When phosphorus trifluoride in Ama2, orthorhombic is calculated with DD-RSH-CAM, the theoretical min. direct gap is 11.20 eV.
We ran GW (G0W0 from r2SCAN) on Sb4Se4BrCl3 in P3m1, trigonal and found that its theoretical min. direct gap is 1.593 eV.
When unstrained ZnO (P63mc) is measured, the band gap is 3.2 eV (bulk). When rock-salt zinc oxide ([001] axis strained by +1.5%, remaining dimensions unchanged) is calculated with HSE06, the theoretical min. direct gap is 3.547 eV.
When BeZn4S5 in I-4m2, tetragonal is calculated with PBEsol0+SOC, the theoretical min. direct gap is 4.284 eV.
We ran PBE0 on Al5P3As2 in I-4m2, tetragonal and found that its theoretical min. direct gap is 3.037 eV.
When Mg2AgInSe4 in I-42m, tetragonal (pressurized to 2 GPa) is calculated with r2SCAN0, the theoretical min. direct gap is 3.229 eV.
When Hf3GeO8 in Pmmm is calculated with GW (G0W0 from r2SCAN), the theoretical min. direct gap is 3.545 eV.
When Rb5AuI4 in I4/mmm, tetragonal (keeping the Cs5AuI4 lattice) is calculated with HISS, the theoretical min. direct gap is 3.523 eV.